DFT results

Formula	System	Method	Remark	Result
amorphous Ga-Zn oxide (Ga:Zn = 5:1)	Ga atom (neighbours O at 1.83, 1.94, 1.98 and 2.20 Å; H at 1.55 Å; nearest metal Ga at 3.00 Å; 1.55 Å from the defect) at interstitial H (charge -1; as H on metal; nearest metals Ga at 1.5 Å, Ga at 2.4 Å, Ga at 2.6 Å, Ga at 3.0 Å and Ga at 3.1 Å)	HSE06 ΔSCF on r2SCAN geometries	not checked against measurements; a learned potential made the glass; usually not the lowest form at this charge; without the cell's charged background, about 0.2 eV higher per unit of positive charge	ΔBE(Ga 2p) relative to the Ga mean in the defect-free film -0.77 eV
amorphous indium gallium zinc oxide with an atomic ratio of In:Ga:Zn = 4:2:3	Ga atom (with a share of the trapped electrons; neighbours O at 1.84, 1.91 and 2.11 Å; nearest metal Zn at 2.46 Å; 1.49 Å from the defect) at an O vacancy with one H 2.2 Å away (charge -1; as H on metal; the missing O was bonded to 1 In, 1 Ga and 2 Zn; the metals nearest to the vacant site are Zn at 1.4 Å, Ga at 1.5 Å, Zn at 2.0 Å, In at 2.4 Å and Zn at 3.4 Å)	r2SCAN ΔSCF	not checked against measurements; a learned potential made the glass; it may ionize in a larger cell; metals trap two of the electrons, and in HSE06 such forms are almost never as stable as charge +1; without the cell's charged background, about 0.2 eV higher per unit of positive charge	ΔBE(Ga 2p) relative to the Ga mean in the defect-free film -0.58 eV
In-Ga-O in the amorphous phase (In:Ga at. ratio 1:1)	Ga atom (with a share of the trapped electrons; neighbours O at 1.84, 1.94, 2.06 and 2.21 Å; nearest metal In at 2.69 Å; 1.7 Å from the defect) at an O vacancy holding one H (charge -1; as H on metal; the missing O was bonded to 3 In and 1 Ga; nearest metals Ga at 1.7 Å, In at 2.0 Å, In at 2.4 Å, In at 2.7 Å and In at 2.9 Å)	LAK ΔSCF on r2SCAN geometries	not checked against measurements; a learned potential made the glass; the structure isn't a minimum in HSE06; it may ionize in a larger cell; metals trap two of the electrons, and in HSE06 such forms are almost never as stable as charge +1; without the cell's charged background, about 0.2 eV higher per unit of positive charge	ΔBE(Ga 2p) relative to the Ga mean in the defect-free film -1.08 eV
amorphous indium gallium zinc oxide with an atomic ratio of In:Ga:Zn = 2:1:2	metal atom (of those within 4 Å) whose 1s level changes most at an O vacancy (charge +2)	r2SCAN ΔSCF	not checked against measurements; a learned potential made the glass; without the cell's charged background, about 0.2 eV higher per unit of positive charge; some sites include a lasting rearrangement of the glass	avg. ΔBE(Ga 2p) (4 Ga sites, vs. mean Ga BE of the defect-free film) 0.46 eV; Ga 2p BE shift vs. the defect-free film's Ga mean (lowest of 4 Ga sites) 0.27 eV; shift in Ga 2p core-electron binding energy (ΔCEBE) from the Ga average of the film without defects, maximum of 4 gallium sites 0.68 eV; avg. ΔBE(In 3d) (15 In sites, vs. mean In BE of the defect-free film) 0.55 eV; In 3d BE shift vs. the defect-free film's In mean (lowest of 15 In sites) 0.14 eV; shift in In 3d core-electron binding energy (ΔCEBE) from the In average of the film without defects, maximum of 15 indium sites 1.03 eV
amorphous In-Ga oxide (In:Ga = 2:1)	Ga atom (with a share of the trapped electrons; neighbours O at 1.85, 1.87 and 1.89 Å; nearest metal In at 2.79 Å; 1.69 Å from the defect) at an O vacancy (charge 0; the missing O was bonded to 2 In and 1 Ga; nearest metals In at 1.6 Å, Ga at 1.7 Å, In at 2.6 Å, In at 3.3 Å and In at 3.6 Å)	LAK ΔSCF on r2SCAN geometries	not checked against measurements; a learned potential made the glass	ΔBE(Ga 2p) relative to the Ga mean in the defect-free film -0.66 eV
amorphous indium gallium zinc oxide with an atomic ratio of In:Ga:Zn = 1:2:1	Ga atom (neighbours O at 1.89, 1.90, 1.92, 1.93 and 1.94 Å; nearest metal Ga at 3.03 Å; 2.58 Å from the defect) at interstitial H (charge +1; as a hydroxyl; nearest metals Ga at 2.3 Å, Ga at 2.6 Å, In at 2.7 Å, Ga at 2.8 Å and In at 3.0 Å)	r2SCAN ΔSCF	not checked against measurements; a learned potential made the glass; without the cell's charged background, about 0.2 eV higher per unit of positive charge	ΔBE(Ga 2p) relative to the Ga mean in the defect-free film 0.02 eV
am-Ga2O3	Ga atom (with a share of the trapped electrons; neighbours O at 1.85, 1.87 and 1.90 Å; nearest metal Ga at 2.44 Å; 3.36 Å from the defect) at interstitial H (charge -1; as a hydroxyl; nearest metals Ga at 2.4 Å, Ga at 2.6 Å, Ga at 3.0 Å, Ga at 3.4 Å and Ga at 3.4 Å)	r2SCAN ΔSCF	not checked against measurements; a learned potential made the glass; metals trap two of the electrons; includes a lasting rearrangement of the glass; without the cell's charged background, about 0.2 eV higher per unit of positive charge	ΔBE(Ga 2p) relative to the Ga mean in the defect-free film -1.16 eV
In-Ga-O in the amorphous phase (In:Ga at. ratio 1:2)	Ga atom (neighbours O at 1.83, 1.87, 1.89 and 2.24 Å; H at 1.72 Å; nearest metal Ga at 2.85 Å; 1.72 Å from the defect) at an O vacancy holding one H (charge -1; as H on metal; the missing O was bonded to 1 In and 3 Ga; nearest metals Ga at 1.7 Å, Ga at 1.9 Å, Ga at 2.2 Å, In at 2.5 Å and Ga at 3.4 Å)	r2SCAN ΔSCF	not checked against measurements; a learned potential made the glass; it may ionize in a larger cell; metals trap two of the electrons, and in HSE06 such forms are almost never as stable as charge +1; without the cell's charged background, about 0.2 eV higher per unit of positive charge	ΔBE(Ga 2p) relative to the Ga mean in the defect-free film -0.09 eV
Ga-Zn-O in the amorphous phase (Ga:Zn at. ratio 1:5)	Ga atom (with a share of the trapped electrons; neighbours O at 1.89, 1.90 and 1.91 Å; nearest metal Zn at 2.59 Å; 1.6 Å from the defect) at an O vacancy with one H 2.5 Å away (charge -1; as H on metal; the missing O was bonded to 1 Ga and 3 Zn; the metals nearest to the vacant site are Ga at 1.6 Å, Zn at 1.6 Å, Zn at 1.7 Å, Zn at 2.5 Å and Ga at 3.2 Å)	HSE06 ΔSCF on r2SCAN geometries	not checked against measurements; a learned potential made the glass; metals trap two of the electrons, and in HSE06 such forms are almost never as stable as charge +1; without the cell's charged background, about 0.2 eV higher per unit of positive charge	ΔBE(Ga 2p) relative to the Ga mean in the defect-free film -0.16 eV
GaP	O–N defect pair (O_P–N_P), charge +1, atom: Ga with 1 N at 1.96 Å and 2 P at 2.34 Å, 2.0 Å from the defect	HSE06 ΔSCF on r2SCAN geometries	such values missed their lab check, which had only other elements; one k-point can split like atoms by about 0.3 eV	Ga 2p core-level shift relative to the perfect crystal 1.29 eV
In-Ga-O in the amorphous phase (In:Ga at. ratio 1:5)	Ga atom (with a share of the trapped electrons; neighbours O at 1.84, 1.90 and 1.94 Å; nearest metal Ga at 2.42 Å; 1.64 Å from the defect) at an O vacancy (charge 0; the missing O was bonded to 3 Ga; nearest metals Ga at 1.5 Å, Ga at 1.6 Å, Ga at 2.3 Å, In at 3.5 Å and Ga at 3.7 Å)	LAK ΔSCF on r2SCAN geometries	not checked against measurements; a learned potential made the glass	ΔBE(Ga 2p) relative to the Ga mean in the defect-free film -0.34 eV
GaN capped with SiO2 on its polar surfaces	Ga atom (bonded to 3 N at 1.87 to 1.89 Å; 2.3 Å from the defect's centre; 1.1 Å into the GaN from the interface at the Ga face (0001) of GaN) at an O vacancy (charge +2; 0.7 Å into the amorphous SiO2 from the interface at the Ga face (0001) of GaN) in a stack	r2SCAN ΔSCF on HSE06 geometries	atoms' shifts narrowly missed their lab check; one small model of the interface	Ga 2p BE shift (reference: mean line position inside defect-free GaN) 1.80 eV
amorphous indium gallium zinc oxide with an atomic ratio of In:Ga:Zn = 1:4:1	random atom, defect-free	LAK ΔSCF on r2SCAN geometries	not checked against measurements; a learned potential made the glass	average Ga 2p chemical shift from the mean gallium binding energy in the defect-free film (16 sites) -0.01 eV; Ga 2p BE shift vs. the defect-free film's Ga mean (lowest of 16 sites) -0.36 eV; shift in Ga 2p core-electron binding energy (ΔCEBE) from the Ga average of the film without defects, maximum of 16 sites 0.37 eV; dispersion (1 s.d.) of gallium 2p core-level shifts among 16 sites 0.19 eV; average In 3d chemical shift from the mean indium binding energy in the defect-free film (16 sites) -0.07 eV; In 3d BE shift vs. the defect-free film's In mean (lowest of 16 sites) -0.50 eV
Al2O3 on (0001)-oriented GaN	Ga atom (bonded to 4 N at 1.84 to 1.98 Å; 3.1 Å from the defect's centre; 4.2 Å into the GaN from the interface at the N face (000-1) of GaN) at a Ga vacancy (charge -3; 4.2 Å into the GaN from the interface at the N face (000-1) of GaN) in a stack	HSE06 ΔSCF	atoms' shifts narrowly missed their lab check; one small model of the interface; the glass has partly ordered	Ga 2p BE shift (reference: mean line position inside defect-free GaN) -1.46 eV
Ga-Zn-O in the amorphous phase (Ga:Zn at. ratio 1:1)	Ga atom (with a share of the trapped electrons; neighbours O at 1.85, 1.96 and 2.06 Å; nearest metal Ga at 2.49 Å; 1.22 Å from the defect) at an O vacancy (charge 0; the missing O was bonded to 2 Ga and 2 Zn; nearest metals Ga at 1.2 Å, Ga at 1.6 Å, Zn at 2.4 Å, Zn at 2.4 Å and Zn at 3.4 Å)	LAK ΔSCF on r2SCAN geometries	not checked against measurements; a learned potential made the glass	ΔBE(Ga 2p) relative to the Ga mean in the defect-free film -0.02 eV
non-crystalline Al2O3 layer over a non-crystalline InGaZnO4 underlayer	Ga atom (bonded to 4 O at 1.80 to 1.89 Å; 1.2 Å from the defect's centre; 0.8 Å into the amorphous InGaZnO4 from the interface) at an O vacancy with added 2 H (charge +4; 1.9 Å into the amorphous InGaZnO4 from the interface) in a stack	PBEsol ΔSCF on HSE06 geometries	atoms' shifts narrowly missed their lab check; one small model of the interface; includes a wider rearrangement of the stack; atoms move off their sites; the passivant doesn't stay bonded at the defect	XPS binding-energy shift of Ga 2p from the same atom's defect-free value 1.84 eV; initial-state component of the Ga 2p CLS vs. the same atom in the defect-free cell 1.81 eV; Ga 2p ΔBE, final-state part (with defect minus without, same atom) 0.03 eV